AuLa2Ge (space group Fm-3m) | r2SCAN | formation energy -0.83 eV/atom
SnNbTiC (space group P-6m2) | HSE06 | formation energy -0.70 eV/atom
NiCo5 (space group P4/mmm) | AM05 | formation energy 0.01 eV/atom
Ca4NAsTe (space group Cmcm) | vdW-DF-cx (remark: doubtful: it includes the strain energy of another functional's geometry) | formation energy -1.36 eV/atom
MoV2Te6 (space group C2/m) | r²SCAN+SOC (remark: doubtful: it includes the strain energy of another functional's geometry) | formation energy -0.32 eV/atom
Ti2TaNbC4 (space group P2/m) | HSE06 | formation energy -0.92 eV/atom
Zn6Te5O (space group Pm) | PBEsol | formation energy -0.43 eV/atom
SnTlBr3 (space group R3c) | r2SCAN (remark: doubtful: it relaxed to a cell whose proportions differ from the given one's by over 8%) | formation energy -1.00 eV/atom
Zr3TiS8 (space group R-3m) | r2SCAN | formation energy -1.72 eV/atom
Ag3Ga (space group P-6m2) | MS-PBEl | formation energy -0.05 eV/atom
Al6AgCuNi4 (space group C2/m) | SOGGA | formation energy -0.48 eV/atom
TaVCSe2 (space group P3m1) | BEEF-vdW | formation energy -0.70 eV/atom